Simulation summary

Formula; Symmetry; Case; Theory; Remark; Result
SnPbZr2O6; Pmm2; -; LDA; -; "lowest zone-center optical phonon frequency (negative if imaginary) -93.67 cm⁻¹; average high-frequency dielectric constant 6.417; n_∞ (orientational average) 2.533"
ordered Sn0.125Si0.375Ge0.5; P-43m, No. 215; -; LDA; -; cell volume per atom 22.4 Å³/atom
Co2Pd; P-3m1, No. 164; ε_biax = -3% in the (0001) plane, all other strains zero; MACE-MPA-0 (machine-learned potential); -; "strain energy 36.32 meV atom⁻¹; mean in-plane stress (negative in compression) -16.96 GPa"
FePtNi2; P-3m1, No. 164; -; PET-OMat-S (machine-learned potential); -; K_0 200 GPa
ordered Sn0.25Ge0.25Si0.5O2; P3, No. 143; biaxially strained by +2.4% in the (0001) plane; MACE-MPA-0 (machine-learned potential); -; cell volume per atom 19.1 Å³/atom
Hf3Ge2; P4/mbm, No. 127; +3.6% strain applied along the [110] axis; PET-MAD-S 1.6 (machine-learned potential); -; "strain energy 9.621 meV atom⁻¹; uniaxial stress (tension positive) 4.685 GPa"
half-Heusler ScNiSb; F-43m, No. 216; -; r²SCAN; -; cell volume per atom 18.8 Å³/atom
MnCrAl2; Fm-3m; on the lattice of MnCrGa2; LDA; -; computed E_gap 0.00 eV
Co2AlO4; Imma, No. 74; -; GGA-PBEsol; not the ground state; magnetization M 0.43 μB/atom
WMoFeB2; Cmmm, No. 65; -; GGA-PBEsol; -; "a 8.063 angstrom; b-axis length 8.075 angstrom; c-axis lattice parameter 3.150 angstrom; calculated density 11.57 g cm⁻³; mean nearest-neighbour distance 2.117 angstrom"
Zr2TaCo3; Cm; -; PET-OMat-S (machine-learned potential); -; K_0 149 GPa
α-aluminum orthoarsenate; -; biaxially strained by +4.5% in the (0001) plane; GGA-PBE; -; computed E_gap 3.80 eV
ordered Ge0.25Si0.75; P3m1, No. 156; -; PET-MAD-S 1.6 (machine-learned potential); -; cell volume per atom 20.8 Å³/atom
Sr2HfSnO6; P4/mmm, No. 123; -; HSE06@PBE; -; computed lowest direct bandgap 4.846 eV
AgGaSeTe; P4/mmm, No. 123; -; optB86b-vdW; -; "average DOS within approximately ±0.2 eV of the Fermi level 0.444 states/eV per atom; mean Fermi speed 7.867 10⁵ m/s"
CrTiWN3; P3m1; -; PET-OMat-S (machine-learned potential); -; "G_H 92.41 GPa; Young's modulus (Voigt–Reuss–Hill average) 249.2 GPa; elastic stiffness c11 416.9 GPa; elastic stiffness c12 182.9 GPa; elastic stiffness c13 225.5 GPa; elastic stiffness c33 363.5 GPa"
WHfCSi; R3m, No. 160; -; r²SCAN; -; heat of formation -0.32 eV per atom
ordered PbZr0.5Ti0.5O3; Amm2, No. 38; +2% axial strain along [010] at fixed cross-section; GGA-PBE; doubtful; effective mass of electrons 1.17 m₀
ordered GeSe0.5Te0.5; P2_1/m, No. 11; sheared by +1.2% between the [010] and [100] axes; HSE06@PBE; -; computed lowest direct bandgap 0.523 eV
ordered Ge0.5Si0.5C; P-4m2, No. 115; -; MACE-MPA-0 (machine-learned potential); -; lowest zone-center optical phonon frequency (negative if imaginary) 255.6 cm⁻¹
LiMg; P4/mmm, No. 123; -; GGA-PBEsol; -; "average DOS within approximately ±0.2 eV of the Fermi level 0.411 states/eV per atom; mean Fermi speed 9.110 10⁵ m/s; G_H 16.79 GPa; Young's modulus (Voigt–Reuss–Hill average) 41.50 GPa; elastic stiffness c44 31.13 GPa; VRH Poisson's ratio 0.236"
CaCO3; Pnma; -; PBE0@PBE; -; computed E_gap 7.74 eV
δ′-dititanium nitride; I4_1/amd, No. 141; biaxially strained by -2% in the (001) plane; GGA-PBEsol; -; "average DOS within approximately ±0.2 eV of the Fermi level 0.382 states/eV per atom; strain energy 16.35 meV atom⁻¹; mean in-plane stress (negative in compression) -10.97 GPa"
ordered Cd0.5Hg0.5Te; P3m1, No. 156; biaxially strained by +2% in the (0001) plane; Stillinger-Weber (force field); -; cell volume per atom 34.6 Å³/atom
TiGe; F-43m, No. 216; -; CHGNet 0.3.0 (machine-learned potential); without LO-TO splitting; highest Γ-point phonon frequency 259 cm⁻¹
Fe2Pt3PdNi2; Pmm2, No. 25; -2.4% strain applied along the [001] axis; EAM (force field); -; "strain energy 1.248 meV atom⁻¹; uniaxial stress (tension positive) -1.180 GPa"
rock-salt indium mononitride; Fm-3m, No. 225; in the HfN lattice; GGA-PBEsol; -; "G_H 140.8 GPa; Young's modulus (Voigt–Reuss–Hill average) 362.9 GPa; elastic stiffness c11 482.2 GPa; elastic stiffness c12 187.8 GPa; elastic stiffness c44 136.7 GPa"
ordered Cd0.75Zn0.25S; P-43m, No. 215; -; PET-OMat-S (machine-learned potential); without LO-TO splitting; highest Γ-point phonon frequency 282 cm⁻¹
ordered Nb0.25Ta0.75Si; Pmm2, No. 25; -; PET-OMat-S (machine-learned potential); without LO-TO splitting; highest Γ-point phonon frequency 392 cm⁻¹
ordered Cs0.5K0.5F; P4/mmm, No. 123; -; PET-MAD-S 1.6 (machine-learned potential); -; cell volume per atom 23.7 Å³/atom
CsK; Pm-3m; -2% biaxial strain in the (001) plane; GGA-PBEsol; "doubtful: the differences between the cells may be largely numerical noise or rounding; without LO-TO splitting"; highest Γ-point phonon frequency 60 cm⁻¹
GeNiSi; F-43m, No. 216; -; PET-MAD-S 1.6 (machine-learned potential); -; cell volume per atom 14.1 Å³/atom